{"compound": "Au at the coincidence interface of Mo(110) with bcc Ta(110)", "system": "one solute atom per 0.63 nm², matched at 9:8 surface cells, rotated by 19.5°, Ta strained by 1.1% and 1.1%", "method": "r2SCAN", "remark": "not checked against measurements; an idealized interface, with no sites tried inside the Ta; an atom of the conductor has entered the other material", "free-surface segregation energy of a solute from a substitutional site in bulk Mo to the Mo fracture surface (negative if bound) [eV]": -2.84}
{"compound": "Cu at the coincidence interface of Mo(110) with Ti(0001)", "system": "one solute atom per 1.05 nm², matched at 15:14 surface cells, rotated by 0.4°, Ti strained by 1.4% and -0.6%", "method": "r2SCAN", "remark": "not checked against measurements; an idealized interface, with no sites tried inside the Ti; the partner has distorted; may depend strongly on the coverage; the host has moments that may be an artifact", "free-surface segregation energy of a solute from a substitutional site in bulk Mo to the Mo fracture surface (negative if bound) [eV]": -0.87}